DFT results

compound, space group, system, method, remark, result
Ba2ZrRuO6, Fm-3m, "-3% biaxial strain in the (001) plane, other dimensions held", PBEsol, -, calculated E_g 0.00 eV
Mo2W2TaC5, P-6m2, -, rSCAN, -, DOS within ~0.4 eV of E_F 0.290 states/eV per atom; energy per atom referenced to the P3m1-ordered phase with 7% unlike pairs 0.000 meV atom⁻¹
AlB3As4, P-43m, "(001) biaxial strain, ε = -4.5%", GFN1-xTB (tight binding), -, E_strain 46.85 meV atom⁻¹; average in-plane stress (σ_xx + σ_yy)/2 (tensile > 0) -11.75 GPa
SnCuAg2, Pmm2, "(001) biaxial strain, ε = +0.8%", PBEsol, -, DOS within ~0.2 eV of E_F 0.263 states/eV per atom; average in-plane stress (σ_xx + σ_yy)/2 (tensile > 0) 0.904 GPa
SnZrBa2O6, P4/mmm, 5 GPa, PET-OMAD-S (machine-learned potential), -, V/N 13.9 Å^3/atom
YScInN3, P3m1, -, PBE, -, static relative permittivity 51.9
hexagonal close-packed nickel, -, -, r2SCAN, doubtful, ⟨v_F⟩ 2.719 10⁵ m/s
Au2SbBi, P4/mmm, -, rev-vdW-DF2, -, DOS within ~0.2 eV of E_F 0.523 states/eV per atom; ⟨v_F⟩ 8.595 10⁵ m/s
ordered Ga0.5Al0.5P, P3m1, at the lattice parameters of GaAlAs2, PBEsol, without LO-TO splitting, top zone-centre optical mode 376 cm^-1
SnGe2SiO8, C2/m, -, PBEsol, -, "a-axis lattice constant 8.794 Å; lattice parameter b 5.870 Å; lattice parameter c 4.483 Å; mass per unit volume 6.029 g/cm³; ⟨d_NN⟩ 1.845 Å; ∠(a, c) of the conventional cell 90.98 degrees"
silver aluminum telluride, R-3m, -, PBE, -, mass per unit volume 6.462 g/cm³; ⟨d_NN⟩ 2.889 Å; a-axis lattice constant 4.090 Å; lattice parameter c 20.76 Å; average distance from the Ag site to its 6 nearest neighbors 3.010 Å
AlGaMg3O6, R3m, +1% uniaxial strain parallel to [0001], PBE, -, V/N 11.2 Å^3/atom
SnCdSi2O6, C2/c, "(001) biaxial strain, ε = -2.4%", r2SCAN, -, V/N 12.4 Å^3/atom
tungsten dinitride, P6_3/mmc, -1.2% uniaxial strain parallel to [0001], PBE, -, lowest ω_opt(Γ) (< 0 if imaginary) 120.2 cm^-1; ε_∞ (isotropic average) 14.12; static refractive index n(0) averaged over directions 3.758
AuP2SbSe6, C2, -, MACE-MPA-0+D3(BJ) (machine-learned potential), -, E_form -0.09 eV atom⁻¹
CuAu2Co, C2/m, "(100) biaxial strain, ε = +1%", RPBE, -, V/N 15.7 Å^3/atom